First-principles data

According to DFT (r2SCAN), an In atom (bonded to 6 O; 3.70 Å from the defect) at an O vacancy holding one H (charge +1; as H on metal; the missing O was bonded to 1 In, 1 Ga and 2 Zn; nearest metals Zn at 1.6 Å, In at 2.0 Å, Ga at 2.5 Å, Zn at 3.1 Å and Zn at 3.3 Å) in amorphous 1:1:2 indium-gallium-zinc oxide (remark: not checked against measurements; a learned potential made the glass; includes a lasting rearrangement of the glass; without the cell's charged background, about 0.2 eV higher per unit of positive charge; with the core hole its sign may differ) has an In 1s binding energy shift in the initial-state approximation, relative to the In mean in the pristine film of 0.05 eV and an In 1s BE shift (initial state only, same atom, defective minus pristine) of 0.21 eV.
At the DFT (r2SCAN) level, an In atom (bonded to 5 O; 2.72 Å from the defect) at an O vacancy (charge +2; the missing O was bonded to 3 In; nearest metals In at 2.2 Å, In at 2.6 Å, In at 2.7 Å, In at 3.4 Å and In at 3.7 Å) in am-In2O3 (remark: not checked against measurements; a learned potential made the glass; includes a lasting rearrangement of the glass; without the cell's charged background, about 0.2 eV higher per unit of positive charge; with the core hole its sign may differ) shows an In 1s binding energy shift in the initial-state approximation, relative to the In mean in the pristine film of 0.41 eV and an In 1s BE shift (initial state only, same atom, defective minus pristine) of 0.30 eV.
At the DFT (r2SCAN) level, an In atom (neighbours O at 2.15, 2.15, 2.21 and 2.28 Å; H at 1.75 Å; nearest metal Zn at 2.87 Å; 1.75 Å from the defect) at interstitial H (charge -1; as H on metal; nearest metals In at 1.8 Å, In at 2.5 Å, In at 2.9 Å, In at 3.2 Å and Zn at 3.3 Å) in amorphous 2:1:3 indium-gallium-zinc oxide (remark: not checked against measurements; a learned potential made the glass; usually not the lowest form at this charge; without the cell's charged background, about 0.2 eV higher per unit of positive charge; with the core hole its sign may differ) shows an In 1s binding energy shift in the initial-state approximation, relative to the In mean in the pristine film of 0.11 eV and an In 1s BE shift (initial state only, same atom, defective minus pristine) of 0.10 eV.
According to DFT (r2SCAN), an In atom (bonded to 4 O and 1 H; to 5 O without the defect; 2.00 Å from the defect) at an O vacancy holding one H (charge +1; as H on metal; the missing O was bonded to 2 In and 1 Zn; nearest metals In at 2.0 Å, In at 2.2 Å, Zn at 2.6 Å, Ga at 3.4 Å and Ga at 3.6 Å) in amorphous InGaZnO4 (remark: not checked against measurements; a learned potential made the glass; includes a lasting rearrangement of the glass; without the cell's charged background, about 0.2 eV higher per unit of positive charge; with the core hole its sign may differ) has an In 1s binding energy shift in the initial-state approximation, relative to the In mean in the pristine film of 0.34 eV and an In 1s BE shift (initial state only, same atom, defective minus pristine) of 0.57 eV.
According to DFT (r2SCAN), an In atom (bonded to 6 O; 3.05 Å from the defect) at interstitial H (charge -1; as H on metal; nearest metals In at 1.8 Å, Zn at 2.1 Å, In at 2.6 Å, Zn at 2.8 Å and In at 3.0 Å) in amorphous In-Ga-Zn oxide (In:Ga:Zn = 4:1:1) (remark: not checked against measurements; a learned potential made the glass; usually not the lowest form at this charge; without the cell's charged background, about 0.2 eV higher per unit of positive charge; with the core hole its sign may differ) has an In 1s binding energy shift in the initial-state approximation, relative to the In mean in the pristine film of 0.55 eV and an In 1s BE shift (initial state only, same atom, defective minus pristine) of -0.04 eV.
At the DFT (r2SCAN) level, an In atom (bonded to 5 O; 3.02 Å from the defect) at an O vacancy holding one H (charge -1; as H on metal; the missing O was bonded to 2 In, 1 Ga and 1 Zn; nearest metals Ga at 1.8 Å, In at 1.9 Å, Zn at 2.6 Å, In at 3.0 Å and Ga at 3.6 Å) in amorphous 1:3:2 indium-gallium-zinc oxide (remark: not checked against measurements; a learned potential made the glass; it may ionize in a larger cell; metals trap two of the electrons, and in HSE06 such forms are almost never as stable as charge +1; without the cell's charged background, about 0.2 eV higher per unit of positive charge; with the core hole its sign may differ) shows an In 1s binding energy shift in the initial-state approximation, relative to the In mean in the pristine film of 0.00 eV and an In 1s BE shift (initial state only, same atom, defective minus pristine) of -0.19 eV.
According to DFT (r2SCAN), an In atom (bonded to 6 O; 3.20 Å from the defect) at interstitial H (charge -1; as H on metal; nearest metals Zn at 1.9 Å, In at 1.9 Å, In at 2.1 Å, In at 3.2 Å and In at 3.3 Å) in amorphous 2:2:1 indium-gallium-zinc oxide (remark: not checked against measurements; a learned potential made the glass; usually not the lowest form at this charge; without the cell's charged background, about 0.2 eV higher per unit of positive charge; with the core hole its sign may differ) has an In 1s binding energy shift in the initial-state approximation, relative to the In mean in the pristine film of -0.53 eV and an In 1s BE shift (initial state only, same atom, defective minus pristine) of -0.29 eV.
According to DFT (r2SCAN), an In atom (bonded to 5 O and 1 H; to 5 O without the defect; 1.90 Å from the defect) at an O vacancy holding one H (charge +1; as H on metal; the missing O was bonded to 1 In and 2 Ga; nearest metals Ga at 1.9 Å, In at 2.0 Å, Ga at 2.9 Å, In at 3.1 Å and Zn at 3.3 Å) in amorphous In-Ga-Zn oxide (In:Ga:Zn = 1:2:1) (remark: not checked against measurements; a learned potential made the glass; includes a lasting rearrangement of the glass; without the cell's charged background, about 0.2 eV higher per unit of positive charge; with the core hole its sign may differ) has an In 1s binding energy shift in the initial-state approximation, relative to the In mean in the pristine film of 0.48 eV and an In 1s BE shift (initial state only, same atom, defective minus pristine) of 0.07 eV.